DFT results

When fluorite-type SnO2 (space group Fm-3m) is calculated with DFT (PBEsol) (remark: doubtful: the gap is so narrow that the bands may be crossed or inverted), the calculated smallest direct gap is 1.502 eV. Measurements on SnO2 (P42/mnm) find a band gap of 3.6 eV (bulk).